Q: What does r2SCAN give for an In atom (neighbours O at 2.06, 2.12, 2.15, 2.29, 2.31 and 2.45 Å; nearest metal Zn at 2.93 Å; 3.43 Å from the defect) at interstitial H (charge +1; as a hydroxyl; nearest metals Zn at 2.5 Å, Ga at 2.6 Å, In at 2.6 Å, Zn at 2.9 Å and In at 3.1 Å) in amorphous InGaZnO₄ cooled from the melt at 270 K/ps (remark: such values missed their lab check, which had only other elements; a learned potential made the glass)?
A: The ¹¹⁵In NQCC (C_Q) is 307 MHz and the electric field gradient asymmetry parameter is 0.86.